[transition-state theory on r²SCAN+rVV10 (no better than guessing on published processes)] bare TiN(100) versus amorphous SiO2 with 4.1 OH per nm², initial uptake of tricarbonyl(trimethylenemethane)ruthenium after the inhibitor benzotriazole (100 Pa; a layer with a one-molecule gap in each cell wherever it stays), precursor at 10 Pa (remark: this method missed its lab check on sticking probabilities; first steps on ideal surfaces, not a film's selectivity; one patch of a glass that a learned potential made; the reference surface relaxed to a lower form; the slab has a lower form; this approach missed its lab check on selectivity; uptake on SiO2 may be too low; uptake on TiN(100) is rough): base-10 logarithm of the TiN(100)-to-SiO2 uptake rate ratio at 150 °C = -27.3